First-principles data

We ran HSE06 on W_Ti in rutile TiO₂ (charge 0, spin 1, about Cs symmetry, nucleus: Ti with 6 O at 1.93 to 2.00 Å, 3.56 Å from the atom with the most spin) (remark: hardly checked against measurements for such a metal; the orbital term is left out, and may be large) and found that its dipolar hyperfine constant T for ⁴⁷Ti (A∥ = a_iso + 2T) is -0.17 MHz.